Computed values

At the transition-state theory on r2SCAN+rVV10 level, the reaction P-O + H2 → P-H + H-O of one molecule with one P-O bond in phosphosilicate glass with one P to eight Si (modelled as Si32P4O74) (at one 1.59 Å bond picked as typical, with the attacked P bonded to 4 O, and the leaving O to 2 P at an angle of 133° to the bond) (remark: not checked against measurements; the glass is a bond-switching model; may be several orders of magnitude too high; the highest of 2 saddles; the H passes by way of another atom; a higher saddle may lie on the way; no tunnelling or back reaction) shows a log₁₀ k (k in s⁻¹, from the reactant complex, 25 °C) of -30.3 and a base-10 logarithm of the per-bond reaction rate in s⁻¹ under equilibrium with the gas phase (p = 1 bar, T = 25 °C) of -34.4. According to scalar-relativistic MP2, a homonuclear pair of neutral sodium atoms in isolation (lowest electronic state found, relative to the separated-atom limit) (remark: not checked against measurements) has an interaction potential at an internuclear distance of 0.35 Å of 848.0 eV, an interaction potential at an internuclear distance of 0.4 Å of 599.3 eV, an interaction potential at an internuclear distance of 0.45 Å of 436.5 eV, an interaction potential at an internuclear distance of 0.5 Å of 327.7 eV, an interaction potential at an internuclear distance of 0.6 Å of 203.1 eV and an interaction potential at an internuclear distance of 0.7 Å of 142.3 eV. At the LAK on r2SCAN geometries level, an In atom (bonded to 6 O at 2.12 to 2.35 Å) in amorphous InGaZnO4 (defect-free, quenched sample 7) (remark: such values missed their lab check, which had only other elements; a learned potential made the glass) shows a ¹¹⁵In C_Q of 202 MHz. At the scalar-relativistic MP2 level, an isolated pair of neutral Rh and W atoms (lowest electronic state found, head-on collision, by centre-of-mass energy) (remark: not checked against measurements) shows a distance of closest approach at 1000 eV of 0.720 Å and a distance of closest approach at 3000 eV of 0.531 Å. At the RPBE//rev-vdW-DF2 level, the reaction cyclo[CH2CH2CH2CH2CH2CH2CH2CH2]* → cyclo[CH2CH2CH2CH2CH2CH2CH2CH]* + H* on Cu(111) shows an E<sub>TS</sub> − E(gas-phase reactant) of 2.25 eV. According to HSE06-D3(BJ), the band of the rock of CH3 bonded to Si (the 3rd highest in wavenumber of 3 such; 2 modes per cell) at the reacting site after the step N-H* + SiMe3Cl → N-SiMe2Cl* + CH4 on β-Si<sub>3</sub>N<sub>4</sub>(0001) with surface densities of 6.0 nm⁻² for NH<sub>2</sub> and 6.0 nm⁻² for NH (slab model with a cell area of 1.5 nm²) (remark: such values missed their lab check in r2SCAN+rVV10; the product may have lower forms) has an intensity-weighted ⟨ν̃_harm⟩ of 716 1/cm. According to transition-state theory on optB88-vdW//r2SCAN+rVV10, bis(ethylcyclopentadienyl)ruthenium adsorbed on a full inhibitor layer of ethanol (bound by EtOH + OH* → C2H5O* + H2O; 4.7 per nm²), less one molecule per cell, on amorphous Ta<sub>2</sub>O<sub>5</sub> surface with an OH density of 4.7 nm⁻² (cell footprint 1.27 nm², gas pressure set to 10 Pa) (remark: not checked against measurements; one patch of a glass that a learned potential made; the slab has a lower form; with estimated vibrations) has a log10 of the equilibrium fractional coverage of the molecular (non-dissociated) precursor state at 250 °C, ignoring its reactions of -5.0. According to r2SCAN + T-matrix and Boltzmann transport, silicon substituting for phosphorus (SiP) in zinc-blende AlP (N<sub>defect</sub> = 1e20 cm^-3, charge state -1, free-carrier scattering omitted) (remark: this method missed its lab check on dopants that give free carriers; the defect's scattering is probably a little low; the change in the bonds probably reaches beyond the atoms calculated) has a κ<sub>ph</sub> at T = 200 K of 151 W/m·K, a κ<sub>ph</sub> at T = 400 K of 64.9 W/m·K and a κ<sub>ph</sub> at T = 600 K of 40.7 W/m·K.